AlAsO4 [P3121] by HSE06 -> calculated electronic band gap 6.28 eV
MnPdTe2 [P-3m1] by r2SCAN -> calculated electronic band gap 0.00 eV
CrMoCl6 [Fdd2] by PBE -> calculated electronic band gap 1.00 eV
Hf4Ta2O13 [Ima2] by HSE06 -> calculated electronic band gap 4.40 eV
BaAuSn [P-62m] by PBE -> calculated electronic band gap 0.00 eV
Li2VSiO5 [P4/nmm] by PBE -> calculated electronic band gap 1.03 eV
Ca2(CN2)Te [P2/m] by DD-RSH-CAM with spin-orbit coupling -> calculated electronic band gap 2.67 eV
Sc3ZrSi8 [Pmm2] by r2SCAN -> calculated electronic band gap 0.00 eV